Calculated properties

| Crystal | System | Functional | Remark | Result |
|---|---|---|---|---|
| SiH2F adsorbed on Si-terminated tetragonal WSi2(112) | - | optB88-vdW//rev-vdW-DF2 | the same calculation in rev-vdW-DF2 missed its lab check; some starts fell apart, so it may be short-lived | formation energy (gas-phase references: HF, SiH$_4$, H$_2$) -2.00 eV |
| interstitial O in amorphous In-Zn oxide (In:Zn = 1:2) | at a site where it rests at charge 0 as a peroxide ion, with O bonded to In at 2.18 Å, In at 2.23 Å, In at 2.32 Å, and O bonded to Zn at 2.02 Å, Zn at 2.05 Å, Zn at 2.27 Å, Fermi level at the conduction band minimum, against ½O2 | DD-PBE0 | a learned potential made the glass; not checked against measurements, and a related check on crystals missed; one site in one model | E$_f$ (q = -2) -0.98 eV |
| Ru(cyclo[C(CH(CH3)2)CHCHC(CH2)CHCH])(chd) adsorbed on Ru(0001) | chd: 1,3-cyclohexadiene | rev-vdW-DF2 | this method missed its lab check | formation energy with Ru(s), CH$_4$(g) and H$_2$(g) as reference states 11.84 eV |
| F_O in amorphous In-Zn oxide (In:Zn = 1:3) | site: O, original neighbors: Zn 1.98 Å, Zn 2.03 Å, Zn 2.04 Å, In 2.06 Å, Fermi level: CBM, reference states: ½F$_2$ and ½O$_2$ | DD-PBE0 | a learned potential made the glass; not checked against measurements; one site in one model | E$_f$ (q = +1) -1.24 eV |
| adsorbed SiClF$_2$ on Si-terminated Mo$_3$Si(110) | - | rev-vdW-DF2 | this method missed its lab check | formation energy relative to HF(g), SiH$_4$(g), HCl(g) and H$_2$(g) -4.47 eV |
| phosphorus adatom on the (111) surface of iridium | - | r2SCAN+rVV10//rev-vdW-DF2 | the same calculation in rev-vdW-DF2 missed its lab check | E$_f$ (vs. PH$_3$(g), H$_2$(g)) -2.56 eV |
| CH$_3$N on Al/Rh-terminated RhAl(110) | - | rev-vdW-DF2 | this method missed its lab check | formation energy (gas-phase references: CH$_4$, NH$_3$, H$_2$) 0.67 eV |
| CH$_3$C(CH$_3$)OH on the (110) surface of tungsten | - | optB88-vdW//rev-vdW-DF2 | the same calculation in rev-vdW-DF2 missed its lab check | formation energy (gas-phase references: CH$_4$, H$_2$O, H$_2$) 1.47 eV |
| ZnCl on the (111) surface of nickel | - | rev-vdW-DF2 | this method missed its lab check | formation energy with Zn(s), HCl(g) and H$_2$(g) as reference states -1.57 eV |
| CCHCHCHCCHC on the (211) surface of rhodium | - | optB88-vdW//rev-vdW-DF2 | the same calculation in rev-vdW-DF2 missed its lab check | E$_f$ (vs. CH$_4$(g), H$_2$(g)) 6.59 eV |
| Mo(CO)4 adsorbate on the mixed molybdenum/nitrogen termination of beta-Mo2N(001) | - | optB88-vdW//rev-vdW-DF2 | the same calculation in rev-vdW-DF2 missed its lab check; a bond is so stretched that an adsorbate may be little more than its pieces; a ligand is bound by another atom than usual | formation energy referenced to solid Mo and gas-phase CH$_4$, H$_2$O and H$_2$ 4.49 eV |
| O vacancy in the interfacial region of orthorhombic Hf$_{0.5}$Zr$_{0.5}$O$_2$(100) on amorphous SiO$_2$ | 1.9 Å into the amorphous SiO2 from interface 1, at a site bonded to 2 Si, Fermi level at the VBM of orthorhombic Hf0.5Zr0.5O2, against O2 molecules | HISS | one site in one model; not checked against measurements | E$_f$ (q = +1) 3.48 eV; E$_f$ (q = 0) 5.32 eV |
| AlCl3F adsorbed on Al-terminated RuAl(100) | - | RPBE//rev-vdW-DF2 | the same calculation in rev-vdW-DF2 missed its lab check | formation energy referenced to solid Al and gas-phase HCl, HF and H$_2$ -6.60 eV |
| CH2NH2 adsorbed on Si-terminated ZrSi2(021) (axes c < a < b) | - | rev-vdW-DF2 | this method missed its lab check | formation energy (gas-phase references: CH$_4$, NH$_3$, H$_2$) -0.15 eV |
| CHOH on the (0001) surface of cobalt | - | optB88-vdW//rev-vdW-DF2 | the same calculation in rev-vdW-DF2 missed its lab check; some starts fell apart, so it may be short-lived | formation energy (gas-phase references: CH$_4$, H$_2$O, H$_2$) 1.54 eV |
| interstitial hydrogen near the interface between amorphous Al$_2$O$_3$ and the underlying amorphous InGaZn$_4$O$_7$ | site in a-Al$_2$O$_3$ at 1.5 Å from interface no. 2, bound to 1 O in the +1 state and to 2 In in the -1 state, Fermi energy at the a-InGaZn$_4$O$_7$ valence band edge, vs. H$_2$ molecules | r²SCAN | one site in one model; its depth differs with its charge; not checked against measurements | E$_f$ (q = -1) 2.98 eV |